Formula; Space group; Case; Method; Remark; Result
amorphous indium gallium zinc oxide with an atomic ratio of In:Ga:Zn = 2:3:1; -; "O atom (bonded to 3 In and 1 Zn; 2.81 Å from the defect) at an O vacancy holding two H (charge 0; as two H on metals; the missing O was bonded to 2 In, 1 Ga and 1 Zn; nearest metals In at 1.8 Å, Ga at 2.1 Å, Zn at 2.4 Å, In at 2.4 Å and In at 3.4 Å)"; HSE06 on r2SCAN geometries; "such values missed their lab check; a learned potential made the glass; the sign means little, as η is near 1"; ¹⁷O quadrupole coupling constant (C_Q) -3.20 MHz
Mg_i in CDO (SiCOH), CH3/Si = 2/3; -; charge state q = +2, arithmetic mean over cells; DFT-r2SCAN; "the glass is a bond-switching model; a saddle is unconfirmed"; "Bader net charge qB of Mg at the top of the migration barrier 1.79 e; net spin moment at the migration saddle point 0 μB; NN distance of Mg (migration transition state, TS) 1.99 Å; strain energy of the glass at the transition state of migration 1.94 eV"
fluorinated m-ZrO2(-111) (18.0 F/nm²) with adsorbed HF; -; coverage 0.75 × 10¹⁴ cm⁻², molecular state; rev-vdW-DF2//r2SCAN+rVV10; "not checked against measurements; the surface is metastable, as it has a lower form"; E_slab+ads − E_slab − E_ads,free -0.60 eV
decomposition of surface-bound RhCl(PF3)2 to surface-bound Rh(PF3)2 and chlorine adatom on Rh(111); -; -; harmonic transition-state theory on rev-vdW-DF2; "this method missed its lab check on barriers; it probably has a faster way to split"; "log10(kf/s⁻¹) at 200 °C 12.2; log10(kf/s⁻¹) at 300 °C 12.3; log10(kf/s⁻¹) at 400 °C 12.4; common logarithm of the rate constant of the back reaction in s⁻¹ per site, at 300 °C and unit coverages 11.4; log10 of the reaction probability per gas-surface collision at 300 °C 0.0"
gaseous MoBr(CO)2; -; name: bromodicarbonylmolybdenum; ωB97M-V//ωB97X-D3(BJ); a ground state's spin is unsure; doublet–quartet electronic energy gap (ED − EQ) 0.15 eV
(101) surface of α-cristobalite SiO2 with a single-silanol density of 4.9 nm⁻²; -; "C atom (in a molecule with no bond to the surface; bonded to 2 H and 2 C; one of 2 alike) of intact adsorbed (benzene)(1,3-cyclohexadiene)ruthenium, surface coverage 0.61 nm⁻²"; r2SCAN ΔSCF on r2SCAN+rVV10 geometries; not checked against measurements; "core-level C 1s binding-energy shift (relative to C bonded to 2 H and 2 C in gaseous Ru(C6H6)(chd)) 0.25 eV; initial-state part of the C 1s shift (relative to C bonded to 2 H and 2 C in gaseous Ru(C6H6)(chd)) 0.73 eV; final-state (screening) part of the C 1s shift (relative to C bonded to 2 H and 2 C in gaseous Ru(C6H6)(chd)) -0.48 eV"
splitting of the silicon model compound Si(SiH3)2(OH)-SiH3 at the Si-Si bond by HCl in water; -; reactants plus 3 explicit H2O, preformed etchant complex conc. 1 M, direct non-adduct route; B3LYP-D4/C-PCM; this method missed its lab check; ΔG(lower → upper point) at T = 25 °C using the barrier-determining pair from ωB97M-V 134.1 kJ/mol
the aqueous reaction HF + GeH2(SiH3)2 → GeH2F(SiH3) + SiH4; -; undissociated molecules at 1 mol/L in pure water, no explicit solvent; ωB97M-V/SMD//B3LYP-D4; "checked against only a few measurements; the continuum hydrates HF too weakly"; "Gibbs free energy of reaction at 25 °C -35.2 kJ/mol; electronic reaction energy -26.7 kJ/mol"
clean (110) facet of W; -; "reaction SiMe3(NHSiMe3) → hmds* + H* (by N-H scission; SiMe3(NHSiMe3) = hexamethyldisilazane), 1.13 nm² slab cell, gas phase at 10 Pa"; transition-state theory on r2SCAN+rVV10; "this method missed its lab check on sticking probabilities; assumes that the H is carried off; with estimated vibrations"; "base-10 logarithm of the per-site net rate in s⁻¹ at 150 °C, assuming no competing reactions 2.2; base-10 logarithm of the per-site net rate in s⁻¹ at 250 °C, assuming no competing reactions 1.2; base-10 logarithm of the per-site net rate in s⁻¹ at 350 °C, assuming no competing reactions 0.5; base-10 logarithm of the per-site net rate in s⁻¹ at 450 °C, assuming no competing reactions 0.1"
N2 on Si-terminated hexagonal MoSi2(10-11); -; -; optB88-vdW//rev-vdW-DF2; "the same calculation in rev-vdW-DF2 missed its lab check; the surface itself rearranges"; "chemisorption or physisorption energy (negative if bound) -0.13 eV; E_f (vs. NH3(g), H2(g)) 1.41 eV"
alpha-beryllium oxide; -; cobalt substituting for beryllium (Co_Be); DFT-HSE06; this method missed its lab check on levels; "zero-phonon line (ZPL) for hole capture at q = -1 6.56 eV; structural relaxation energy after a defect of charge -1 captures a hole 1.04 eV; average vibrational quantum for hole capture by a center of charge -1 111 meV; lower bound on the Huang–Rhys factor S for hole capture in charge state -1 9.4; classical hole capture barrier (q = -1) 7.31 eV; PL peak position for radiative hole capture by the -1 charge state 5.52 eV"
otherwise H-terminated Si(001)-(2×1); -; "reaction AsH2C(CH3)3(g) → AsHC(CH3)3* + H* (dissociative adsorption; AsHC(CH3)3 goes to the Si atom and H to the Ge atom) at the two atoms of one dimer (bare Si and bare Ge), 2.36 nm² simulation cell"; r2SCAN+rVV10; this method missed its lab check on barriers; "activation energy from the adsorbed state 0.55 eV; ETS − E(separated reactants) -0.83 eV; Ea,rev 1.53 eV"
gallium arsenide; F-43m, no. 216; interstitial H at the core of the 90° Shockley partial dislocation with Ga core atoms, Burgers vector 1/6⟨112⟩, line along ⟨110⟩, glide plane (111), core structure: glide set, with the double-period reconstruction, one defect per 16.0 Å of line; DFT-r2SCAN; -; "nearest-neighbour distance of H in the bulk, charge state +1 1.54 Å; Löwdin partial charge of H in the bulk for the +1 charge state -0.03 e"
α-silicon nitride; -; manganese substituting for silicon (Mn_Si), at the 6c position, 4 × N at ⟨d⟩ = 1.74 Å; DFT-r2SCAN; -; "nearest-neighbour Mn–N distance, charge state -2 1.96 Å; distance of the Mn atom from the lattice site, charge -2 0.12 Å"
reaction Ti(N(CH3)2)2(C2H5)Cl* → Ti(N(CH3)2)2Cl* + C2H5* on Al-terminated γ-TiAl(110); -; -; RPBE//rev-vdW-DF2; this method puts whole depositions too far uphill; ΔE of reaction with adsorbates at infinite separation -0.56 eV
the aqueous cleavage of the Si-N bond of Si(OH)3-NHSiH3 (a cluster model of silicon nitride) by H2O2 (keeping its O-O bond); -; 3 further explicit waters, etchant at 1 mol/L, associative path; LC-ωPBE-D3(BJ)/SMD//B3LYP-D4; this method missed its lab check; "Gibbs energy change ΔG for forming the prereaction complex from the separated reactants at 25 °C 20.4 kJ/mol; Gibbs free energy of the first intermediate (adduct) relative to the separated reactants at 25 °C 89.3 kJ/mol; ΔG(separated reactants → adduct Int2) at 25 °C 26.0 kJ/mol; Gibbs free energy of TS3 (Si-N bond cleavage) relative to the separated reactants at 25 °C 44.3 kJ/mol; relative Gibbs energy of the post-reaction complex (25 °C, separated reactants as zero) 6.5 kJ/mol"
hexagonal lanthana; P-3m1, no. 164; iron substituting for lanthanum (Fe_La), lowest-energy structure taken separately for each charge; DD-r2SCAN; "the supercell may bias an open shell's anisotropy; not checked against measurements"; "sensitivity of the defect formation energy to biaxial tensile strain in the (001) plane, charge state +1, electron chemical potential at the VBM 156 meV/%; rate of change of the formation energy with uniaxial-stress tensile strain along [100], q = +1, Fermi energy at the valence band edge, lowest value over orientations 1 meV/%; formation energy change per unit tensile strain under [100] uniaxial stress, highest value over orientations, q = +1, EF at the valence band maximum 45 meV/%"
Mo(110) at a terrace loading of 3.6 F/nm²; -; etch step *MoO2F + *F → MoO2F2(g) (the Mo is an adatom, and takes F from the terrace), in-plane supercell area: 1.12 nm2; RPBE//r2SCAN+rVV10; not checked against measurements; "activation energy referenced to the starting configuration of the path 0.49 eV; reverse barrier height referenced to the adsorbed products 0.37 eV; overall activation energy with desorption included, taken as the largest climb from any state to a later one 2.34 eV"
CN(ads) on Al3Ta(110) with Al termination; -; -; r2SCAN+rVV10//rev-vdW-DF2; the same calculation in rev-vdW-DF2 missed its lab check; formation energy relative to CH4(g), NH3(g) and H2(g) 2.57 eV
pair of neutral Be and Ti atoms in vacuum; -; lowest electronic state found, relative to the separated-atom limit; scalar-relativistic PBE0; not checked against measurements; "interaction energy at a separation of 0.3 Å 876.1 eV; interaction energy at a separation of 0.35 Å 602.6 eV; interaction energy at a separation of 0.4 Å 429.7 eV; interaction energy at a separation of 0.45 Å 316.8 eV; interaction energy at a separation of 0.5 Å 240.5 eV; interaction energy at a separation of 0.6 Å 145.8 eV"
pair of neutral Be and V atoms in vacuum; -; lowest electronic state found, head-on collision, vs. center-of-mass energy; scalar-relativistic r2SCAN; "not checked against measurements; r2SCAN's free V atom has a configuration that isn't the lowest in CCSD(T)"; "minimum interatomic separation R_min in a collision at 1 eV 1.659 Å; minimum interatomic separation R_min in a collision at 3 eV 1.472 Å; minimum interatomic separation R_min in a collision at 10 eV 1.147 Å; minimum interatomic separation R_min in a collision at 30 eV 0.902 Å; minimum interatomic separation R_min in a collision at 100 eV 0.672 Å"
acid hydrolysis of the Ge–Cl bond in Ge(OH)3-Cl by aqueous H3O⁺; -; extra explicit waters: 3, etchant: 1 M, mechanism: associative, path: alternative to the lowest found; LC-ωPBE-D3(BJ)/SMD//B3LYP-D4; "this method missed its lab check; probably too high, as the hydronium must stay beside the bond"; Gibbs free energy barrier at 25 °C (largest rise from the reactants or any preceding minimum) 87.6 kJ/mol
gaseous SF4Cl; -; name: chlorotetrafluorosulfur; PBE0-D3(BJ)//ωB97X-D3(BJ); this method's mean absolute error is over its lab check's limit; adiabatic electron affinity 4.17 eV
gallium nitride; -; strontium substituting for gallium (Sr_Ga), charge state -1, free-carrier scattering neglected, defect concentration 1 × 10²⁰ cm⁻³, T = 300 K, RTA; HSE06 (partly with r2SCAN force constants) + T-matrix and Boltzmann transport; "the same calculation in r2SCAN missed its lab check on dopants that give free carriers; the defect's scattering is probably a little low; from a small supercell, whose images affect the defect strongly"; "frequency below which phonons carry 50% of the heat 2.2 THz; mean free path below which phonons carry 50% of the heat 240 nm"
adsorbed F atom on Si-terminated t-WSi2(112); -; -; detailed balance with unit sticking on r2SCAN+rVV10//rev-vdW-DF2; the same calculation in rev-vdW-DF2 missed its lab check on binding energies; "log10 k_des(200 °C) in s⁻¹ -44.6; log10 k_des(300 °C) in s⁻¹ -34.3; log10 k_des(400 °C) in s⁻¹ -27.0"
one excess H2O in molecular or dissociated (2 OH) form in a-InGaZnO (In/Ga/Zn = 4/1/1); -; average over sites adjacent to voids; DFT-r2SCAN; "a learned potential made the glass; not checked against measurements, and a related check on crystals missed"; total energy of the two-hydroxyl configuration minus that of the molecular configuration -0.67 eV
Ir(111), with a quarter layer of O in fcc hollows (2×2); -; "Cl atom (bonded to Zr; one of 2 alike) of intact adsorbed ZrCl4, coverage 0.98 per nm²"; r2SCAN+rVV10; -; "chlorine–zirconium bond length 2.36 Å; perpendicular height above the outermost heavy atom of the adsorbate-free substrate 2.3 Å"
elementary step CH3CNCH2* → CH3CNCH* + H* at the Al/Ir-terminated (110) surface of IrAl; -; -; harmonic transition-state theory on rev-vdW-DF2; this method missed its lab check on barriers; "log10(kf/s⁻¹) at 200 °C 10.2; log10(kf/s⁻¹) at 300 °C 10.8; log10(kf/s⁻¹) at 400 °C 11.3; common logarithm of the rate constant of the back reaction in s⁻¹ per site, at 300 °C and unit coverages 4.6"
gas-phase dissociative ionization e⁻ + GaH2(NHtBu) → GaH(NHtBu) + H⁺ + 2 e⁻; -; -; B2GP-PLYP-D3(BJ)//ωB97X-D3(BJ); not checked against measurements; 0 K thermochemical limit for the reaction 16.96 eV
m-phase (P21/c) HfO2 containing 6.25 at.% La on a cation basis and compensating V_O on 1.56% of the O sites, with La successively filling adjacent cation planes parallel to (001) of the polar phase; -; Hf30La2O63 periodic cell, no epitaxial constraint, relaxed lattice; r2SCAN+rVV10; -; "ECN(La) 5.7; mean bond length around La 2.321 Å; ECN(Hf) 6.7; mean bond length around Hf 2.129 Å; ECN(O) 3.4; mean bond length around O 2.136 Å"
O vacancy near the interface of ZrO2/SiO2 on the (001) surface of Si; -; site bound to 2 Si in amorphous SiO2, 2.2 Å from interface 1, where SiO2 meets the upper (001) face of silicon; DFT-HSE06; one site in one model; "net magnetic moment (spin only) in charge state 0 0.00 μB; shortest Si···Si separation across the vacancy, charge state 0 2.51 Å"
Ru adatom on a pseudomorphic monolayer of Ir on Ru(0001); -; -; RPBE; "the same calculation in r2SCAN+rVV10 missed its lab check on metal adatoms; functionals disagree on its spin; the added element's arrangement is assumed"; energy of adsorption from the free atom (negative for stable adsorption) -4.298 eV